crystal & space group & system & theory & theoretical gap between filled and empty levels [eV] \\
\hline
In$_{2}$AlAs$_{2}$Sb & Imm2 & tin dopant on an indium site (next to 4 As), 1/10 substitution & PBE & 0.000 \\